Calculated properties

When B3 beryllium sulphide (+0.75% [001] uniaxial strain) is calculated with HSE06@PBE, the theoretical smallest direct gap is 6.764 eV. We ran GGA-PBE on tetragonal ZrNbO₄ (space group P-4m2) ((001) in-plane biaxial strain of +2.4%) and found that its energy relative to the unstrained cell is 21.38 meV/atom and its mean in-plane stress, positive in tension is 12.24 GPa. When orthorhombic ZrSi₂O₆ (space group C222) is calculated with r²SCAN, the longest distance from O to its first shell of neighbours is 1.617 Å. When CdMnO2 (space group P3m1) is calculated with GGA-PBEsol, the density is 5.685 g/cm³, the mean distance to the nearest neighbour is 2.079 Å, the lattice constant a is 3.494 Å, the lattice constant c is 16.52 Å and the mean distance from the Mn site to its 4 nearest neighbours is 2.052 Å.